Compound, Symmetry, Case, Theory, Remark, Result
intermetallic Au4Li, "I4/mmm, no. 139", -, GGA-PBEsol, -, "density of states within about 0.2 eV of the Fermi level 0.285 states/eV per atom; Drude plasma energy (mean over directions) 7.887 eV; Drude plasma energy (in the basal plane) 8.617 eV; Drude plasma energy (along c) 6.173 eV; resistivity times mean free path, ρλ (mean over directions) 9.883 10⁻¹⁶ Ω m²; resistivity times mean free path, ρλ (in the basal plane) 8.499 10⁻¹⁶ Ω m²"
hafnium zirconium nitride Hf4ZrN4, "I4/m, no. 87", -, HSEsol, -, density of states within about 0.2 eV of the Fermi level 0.320 states/eV per atom
intermetallic HfCdZn, "P4/nmm, no. 129", cell parameters taken from HfAgZn, revTPSS, -, density of states within about 0.2 eV of the Fermi level 0.549 states/eV per atom
intermetallic AuCu4, "I4/m, no. 87", -, r²SCAN, -, density of states within about 0.2 eV of the Fermi level 0.282 states/eV per atom
indium gallium antimonide InGaSb2, "R3m, no. 160", -, TM, doubtful: the cell isn't fully relaxed, density of states within about 0.2 eV of the Fermi level 0.028 states/eV per atom
yttrium manganese gallium carbide YMn2Ga2C, "P4/mmm, no. 123", -, r²SCAN, -, density of states within about 0.2 eV of the Fermi level 0.358 states/eV per atom; spin polarisation near the Fermi level 37.10 %; largest spin moment on one atom 2.843 μB
ReAlPb, P4/nmm, -, r²SCAN-L, -, density of states within about 0.2 eV of the Fermi level 0.628 states/eV per atom
kotulskite (PdTe), P63/mmc, -1.5% uniaxial strain along [0001], r²SCAN+SOC, -, "density of states within about 0.2 eV of the Fermi level 0.526 states/eV per atom; mean Fermi velocity 5.386 10⁵ m/s; energy relative to the unstrained cell 1.564 meV/atom; uniaxial stress, positive in tension -1.567 GPa"
GeSc2STe3, R3m, +0.5% biaxial strain in the (0001) plane, OFR2, -, density of states within about 0.2 eV of the Fermi level 0.259 states/eV per atom
intermetallic HfSc3Ir2, "Fmm2, no. 42", -, HSE, -, density of states within about 0.2 eV of the Fermi level 0.822 states/eV per atom; shear modulus (Hill average) 22.82 GPa; Young's modulus (Hill average) 64.48 GPa; Poisson's ratio (Hill average) 0.413; longitudinal speed of sound in a polycrystal 4.005 km/s; transverse speed of sound in a polycrystal 1.544 km/s
SiSn, "Cm, no. 8", pressure: 6 GPa, LDA, -, density of states within about 0.2 eV of the Fermi level 0.055 states/eV per atom
strontium calcium silver nitride SrCa2AgN, "P4/mmm, no. 123", -, MN12-L, -, density of states within about 0.2 eV of the Fermi level 0.593 states/eV per atom
yttrium tin nitride Y4Sn2N, "I4/mmm, no. 139", -, HISS, -, density of states within about 0.2 eV of the Fermi level 0.710 states/eV per atom
In4PNSb2, Amm2, -, HSE, -, density of states within about 0.2 eV of the Fermi level 0.182 states/eV per atom; shear modulus (Hill average) 22.42 GPa; Young's modulus (Hill average) 59.74 GPa; Poisson's ratio (Hill average) 0.333; Vickers hardness (empirical estimate) 3.385 GPa; longitudinal speed of sound in a polycrystal 3.936 km/s
intermetallic Nb3Ni, "Pm-3n, no. 223", -, HSE, -, density of states within about 0.2 eV of the Fermi level 0.807 states/eV per atom
intermetallic SrCd5, "P6/mmm, no. 191", -, optB86b-vdW, -, density of states within about 0.2 eV of the Fermi level 0.377 states/eV per atom
intermetallic RhNiCuGa, "F-43m, no. 216", -, AM05, -, density of states within about 0.2 eV of the Fermi level 0.348 states/eV per atom; mean Fermi velocity 5.038 10⁵ m/s
intermetallic Cu3Sn, "P6_3/mmc, no. 194", "[1-100], [11-20] shear strain component = +0.75%", r²SCAN, doubtful, density of states within about 0.2 eV of the Fermi level 0.280 states/eV per atom
rubidium lithium zinc fluoride RbLiZnF6, "P312, no. 149", cell parameters taken from RbLiHgF6, WC, "doubtful: a missing or small moment may come from starting with too little spin, or none", density of states within about 0.2 eV of the Fermi level 2.109 states/eV per atom
TaNbW6, P4/mmm, -, r²SCAN, "doubtful: the k-mesh, or the interpolation on it, may be too coarse", density of states within about 0.2 eV of the Fermi level 0.356 states/eV per atom
AgPdH3, P63/mmc, on the lattice of KPdH3, r²SCAN, -, density of states within about 0.2 eV of the Fermi level 0.103 states/eV per atom
SrPt2Zn3, P6/mmm, -, WC, -, density of states within about 0.2 eV of the Fermi level 0.358 states/eV per atom
vanadium copper sulfide V2CuS4, "Imm2, no. 44", pressure: 10 GPa, r²SCAN+D3(BJ)-ATM, -, density of states within about 0.2 eV of the Fermi level 0.572 states/eV per atom
Ga3AsSb2, "P3m1, no. 156", pressure: 4 GPa, r²SCAN, -, density of states within about 0.2 eV of the Fermi level 0.016 states/eV per atom